Computed values

tungsten mononitride (No. 221), yttrium at the tungsten position by PBEsol on r2SCAN geometries (remark: not checked against measurements) -> solution energy of Y relative to bulk Y and bulk W 1.28 eV
C (Fd-3m), Al on C's site next to Ge on C's site, charge +1, atom: Al with 9 C at 1.77 to 2.18 Å and 1 Ge at 2.25 Å, part of the defect by r2SCAN ΔSCF (remark: such values missed their lab check, which had only other elements; one k-point can split like atoms by about 0.3 eV) -> Al 2p core-level shift with respect to Al_C in the -1 charge state 5.09 eV, initial-state contribution to the Al 2p core-level shift relative to substitutional Al on the C site in charge state -1 5.10 eV, Al 2p XPS shift due to final-state effects (referenced to aluminum substituting for carbon in the -1 charge state) -0.01 eV
In-Ga-O in the amorphous phase (In:Ga at. ratio 1:5), Ga atom (bonded to 4 O; 3.60 Å from the defect) at an O vacancy (charge +2; the missing O was bonded to 1 In and 2 Ga; nearest metals Ga at 2.1 Å, Ga at 2.4 Å, In at 2.5 Å, Ga at 3.6 Å and Ga at 3.6 Å) by DFT-r2SCAN (remark: such values missed their lab check; a learned potential made the glass; includes a lasting rearrangement of the glass) -> NQCC C_Q for Ga-71 -20.6 MHz, EFG asymmetry parameter η 0.53
a 2-atom Nb cluster on monolayer 1T-SnS2, lowest form found, including any reaction with the surface by r2SCAN+rVV10 (remark: it reacts with the surface, and a lower structure may well be missing) -> shortest Nb-Nb distance in the cluster 2.98 Å, nearest-neighbour distance to surface S 2.26 Å, Σq_Bader over the cluster atoms 2.90 e, cluster net spin magnetic moment from Hirshfeld analysis 0.0 μ_B, adhesion energy of the cluster to the support, without cluster relaxation energy (positive = attractive) 11.51 eV
elementary step MoF<sub>5</sub>* → MoF<sub>4</sub>* + F* on the Si termination of Mo<sub>3</sub>Si(110) at 7.4 nm⁻² Cl precoverage, 1.35 nm² cell by RPBE//rev-vdW-DF2 (remark: the saddle has no imaginary mode on a rigid slab; the layer rearranges into a higher form than its reference, and a lower one may exist; any barrier to entering the layer is left out) -> transition-state energy referenced to the vapour-phase reactant 1.62 eV
zirconium(IV) silicate (No. 141), zirconium vacancy, charge -1, spin 1/2, about C1 symmetry, nucleus: Si with 4 O at 1.61 to 1.70 Å, 1.7 Å from the atom with the most spin by r2SCAN on HSE06 geometries (remark: this charge is never the stable one; the state is in doubt; the isotropic part lacks core polarization) -> isotropic hyperfine constant a(²⁹Si) 33.5 MHz, ²⁹Si anisotropic HFCC A<sub>aniso</sub> (A∥ = A<sub>iso</sub> + 2A_aniso) -0.87 MHz
reaction AlH3(N(CH3)3)* → AlH3* + N(CH3)3* on Mo(110) precovered with 2.3 (Cp) per nm², 1.75 nm² cell by harmonic transition-state theory on rev-vdW-DF2 (remark: this method missed its lab check on clean surfaces' barriers; may be too fast, as any rise to the separated fragments isn't counted) -> decadic logarithm of the reactive sticking coefficient at 300 °C in the absence of blocking by the layer 0.0
CoSi<sub>2</sub>(111) surface reaction SiH<sub>3</sub>CH<sub>3</sub>* → SiH<sub>2</sub>CH<sub>3</sub>* + H* (Si-terminated slab, 16.1 at./nm² of preadsorbed Si), 1.12 nm² cell by harmonic transition-state theory on RPBE//rev-vdW-DF2 -> lg(k<sub>rev</sub>/s⁻¹) at 300 °C, site-normalised, unit coverages 0.1, log10 of the probability of reaction per surface impingement from the gas at 300 °C -10.5
fully H-terminated Si(110) surface dosed with a further 6.4 H atoms per nm², recoil ejection of H from the surface, kick along the outward normal to the H atom, which has 1 H-Si bond to the surface and is outermost, 1.25 nm² cell at 0 K by PBEsol on r2SCAN geometries (remark: the same calculation in r2SCAN missed its lab check on differences between elements' cohesive energies) -> neutral H removal energy at frozen geometry 3.86 eV
SiO<sub>2</sub>(101) surface (α-cristobalite) bearing 4.9 OH/nm² as single silanols, reaction O-Co(C5H5)* + H2S → O-Co(SH)* + CpH (co-reactant's ligand exchange; following O-H* + CoCp2 → O-Co(C5H5)* + CpH; the grafted Co is bonded to one O and one OH of the surface), 1.63 nm² cell by r2SCAN+rVV10 (remark: this method missed its lab check on barriers; a higher saddle may lie on the way; a spin crossing wasn't calculated; its electronic state is in doubt; the reference surface isn't in its lowest form) -> ΔE‡ measured from the infinitely separated reactants -0.43 eV
ordered Hf<sub>0.5</sub>Zr<sub>0.5</sub>O<sub>2</sub> (No. 7), yttrium at the hafnium position complexed with tungsten at the hafnium position, polar orthorhombic phase, Hf and Zr in alternate (001) planes, charge 0, spin 1/2, about C1 symmetry, nucleus: Zr with 7 O at 2.02 to 2.27 Å, 3.41 Å from the atom with the most spin by DFT-HSE06 (remark: hardly checked against measurements for such a metal; the isotropic part is numerically unsure by about 3 MHz; the isotropic part lacks core polarization) -> isotropic component of the ⁹¹Zr hyperfine tensor -6.51 MHz
clean, distorted cubic TaN(100) surface, Cl atom (bonded to Mo, and to Ta of the surface; Cl-Mo 2.44 Å, Cl-surface Ta 2.41 Å; one of 2 alike) of intact adsorbed MoCl5, coverage 0.65 per nm² by r2SCAN ΔSCF on r2SCAN+rVV10 geometries (remark: not checked against measurements; the thin slab distorts; the surface is metastable, as it has a lower form; may be in another magnetic state; the slab is probably too thin, so it may be 0.4 eV off) -> ΔBE(Cl 2p3/2) vs. Cl bonded to H in HCl(g) (adsorbate-free surface work function Φ added) -4.91 eV, Cl 2p3/2 BE shift, initial-state part (adsorbate-free surface WF added, reference: Cl bonded to H in gas-phase HCl) -0.86 eV, Cl 2p3/2 BE shift due to final-state effects, referenced to Cl bound to H in HCl vapor (WF of the adsorbate-free surface added to the BE) -4.05 eV
Ga-Zn-O in the amorphous phase (Ga:Zn at. ratio 1:5), O atom (bonded to 4 Zn; 3.16 Å from the defect) at an O vacancy holding two H (charge +2; as one H on metal and a hydroxyl; the missing O was bonded to 1 Ga and 3 Zn; nearest metals Ga at 1.8 Å, Zn at 1.9 Å, Zn at 2.5 Å, Ga at 3.2 Å and Zn at 3.2 Å) by HSE06 on r2SCAN geometries (remark: such values missed their lab check; a learned potential made the glass) -> ¹⁷O C_Q 1.99 MHz
non-crystalline In–Ga–Zn oxide with [In]:[Ga]:[Zn] = 2:1:2, O atom (bonded to 2 Ga and 2 Zn; 3.31 Å from the defect) at an O vacancy holding two H (charge +2; as one H on metal and a hydroxyl; the missing O was bonded to 2 In and 1 Zn; nearest metals In at 1.8 Å, Zn at 2.5 Å, Zn at 2.7 Å, In at 2.8 Å and Zn at 3.2 Å) by DFT-r2SCAN (remark: such values missed their lab check; a learned potential made the glass; the structure isn't a minimum in HSE06; includes a lasting rearrangement of the glass) -> ¹⁷O C_Q 1.81 MHz, EFG asymmetry parameter η 0.31
tetragonal (P4mm) PbZr<sub>0.5</sub>Ti<sub>0.5</sub>O<sub>3</sub>(001) sandwiched between short-circuited V(001) electrodes, 16 cation planes thick, ending in (Zr,Ti)O2 below and PbO above, ordered alloy, bcc V strained to fit the film, single domain, polarized toward the top interface by LDA on r2SCAN+rVV10 geometries (remark: not checked against measurements; the electrode is strained by up to 5.3%; a band edge is near the Fermi level in r2SCAN+rVV10, so carriers may spill into the film) -> out-of-plane E-field in the film (negative if depolarizing) 1.3 MV/cm
GaAlAs<sub>2</sub>:Se (P-4m2, [Se] = 3.4×10²⁰ cm⁻³, 1.56% of As sites), ordered alloy, periodic array of neutral dopants, at the undoped r2SCAN lattice, no spin-orbit coupling by TASK on r2SCAN geometries (remark: the same calculation in HSE06 missed its lab check) -> rigid-band conductivity effective mass of the pure host at the same free-electron density 0.281 m_0, unscreened plasma frequency ħω_p (rigid-band model of the undoped host, same electron density) 1.30 eV